Calculated properties

| compound | symmetry | case | theory | remark | isotropic hyperfine coupling constant of ⁶⁷Zn [MHz] | axial component (A∥ − A_iso)/2 of the ⁶⁷Zn hyperfine tensor [MHz] |
|---|---|---|---|---|---|---|
| wurtzite ZnO | P63mc | substitutional lead on the zinc site (Pb(Zn)), charge +1, spin 1/2, about C3v symmetry, nucleus: Zn with 4 O at 1.94 to 2.00 Å, 3.34 Å from the atom with the most spin, mean of 6 alike | HSE06 | the isotropic part lacks core polarization | -1.46 | 0.23 |